At the r²SCAN level, Cd4S3Se (P3m1) shows a bulk modulus of 58 GPa.